Calculated properties

crystal, system, theory, effective mass of electrons [m₀]
Mg1 O3 Sn2, "isolated sheet, uniaxial strain ε_xx = +2%, x ∥ shortest lattice vector", PBE, 0.89